We ran DD-PBE0 on HSE06 geometries on an Au–C defect pair (Au_Si–C_i) in elemental silicon-I (charge 0, spin 3/2, about Cs symmetry, nucleus: Si with 4 Si at 2.34 to 2.36 Å, 3.2 Å from the atom with the most spin, mean of 2 alike) (remark: a state with opposed spins is lower; the ground state is unsure; the isotropic part lacks core polarization) and found that its isotropic ²⁹Si hyperfine coupling a is -11.1 MHz and its axial ²⁹Si hyperfine coupling b (A∥ = a + 2b) is -1.45 MHz.